{"compound": "rock salt AlN with Ge on 18.8% of the cation sites and compensating vacancies on 6.25% of the cation sites", "system": "stress-free, one quasi-random Al36Ge9N48 cell", "method": "DFT (PBEsol)", "remark": "the same calculation in r2SCAN+rVV10 missed its lab check", "energy relative to the wurtzite phase [meV per formula unit]": 270.1}
{"compound": "adsorbate-free Si(001)-(2x1)", "system": "band of the bend of GeH bonded to B, Ge and two Si (2 modes per cell) at the reacting site after the step BH3(g) → BH2* + H* (at the two atoms of one dimer (bare Ge and bare Ge)), in-plane cell area of 2.4 nm²", "method": "DFT (PBEsol)", "remark": "not checked against measurements; the product may have lower forms", "infrared intensity (per cell, field normal to the surface) [km/mol]": 0.6}
{"compound": "CaCu5-type Cu₅Y", "space_group": "P6/mmm, hexagonal", "system": "r²SCAN geometry", "method": "LAK + Boltzmann transport with a constant mean free path", "remark": "the same calculation in r2SCAN missed its lab check; so anisotropic that a polycrystal's value can lie far from the mean", "ordinary weak-field Hall coefficient at 295 K (negative if electron-like) (field along a) [×10⁻¹⁰ m³/C]": -0.633, "ordinary weak-field Hall coefficient at 295 K (negative if electron-like) (field along c) [×10⁻¹⁰ m³/C]": -3.08, "ordinary weak-field Hall coefficient at 295 K (negative if electron-like) (averaged over directions) [×10⁻¹⁰ m³/C]": -1.45}
{"compound": "HfO₂:Ca (Pca2₁, 6.25% cation-site substitution, 3.12% of O sites vacant for charge balance)", "system": "(111) thin film under 0% biaxial strain, one quasirandom Hf₃₀Ca₂O₆₂ supercell", "method": "r²SCAN+rVV10", "remark": "not checked against measurements", "lattice constant a [Å]": 5.238, "lattice constant b [Å]": 5.023, "lattice constant c [Å]": 5.088}
{"compound": "splitting of the Si–H bond of the silicon-mimicking cluster SiH(SiH₃)₂-H by a water molecule with NH₃ assisting in aqueous media", "system": "microsolvated by 3 extra waters, 1 mol/L etchant, associative route", "method": "PBE0-D3(BJ)/SMD//B3LYP-D4", "remark": "this method missed its lab check", "Gibbs energy of the reactant complex relative to the separated reactants (25 °C) [kJ/mol]": 26.8, "Gibbs energy of the first transition state relative to the separated reactants (Si-O forms and H transfer, 25 °C) [kJ/mol]": 74.9, "Gibbs energy of the intermediate relative to the separated reactants (adduct, 25 °C) [kJ/mol]": 69.7, "Gibbs energy of the second transition state relative to the separated reactants (Si-H breaks and H transfer, 25 °C) [kJ/mol]": 83.7, "Gibbs energy of the product complex relative to the separated reactants (25 °C) [kJ/mol]": -23.2}
{"compound": "amorphous SiO₂ with 4.1 OH/nm²", "system": "reaction O-H* + SiH3(NSi2H6) → O-SiH2(NSi2H6)* + H2, A = 1.45 nm² per cell", "method": "rev-vdW-DF2//r²SCAN+rVV10", "remark": "r2SCAN+rVV10 missed its lab check on barriers; one patch of a glass that a learned potential made; the slab has a lower form", "activation barrier (from the adsorbed state) [eV]": 1.45, "transition-state energy (relative to the separated reactants) [eV]": 0.78}
{"compound": "reaction Al(CH3CH(CH2)CH3)(Cp)* → Al(Cp)* + CH3CH(CH2)CH3* on Al-terminated RuAl(100)", "method": "RPBE//rev-vdW-DF2", "remark": "the saddle has no imaginary mode on a rigid slab", "activation barrier from the adsorbed reactant [eV]": 0.48}
{"compound": "abstraction SiCl(CH₃)₃(g) + H(g) → SiCl(CH₂)(CH₃)₂(g) + H₂(g)", "method": "PBE0-D3(BJ)//ωB97X-D3(BJ)", "reaction enthalpy at 298 K [kJ/mol]": -1.8}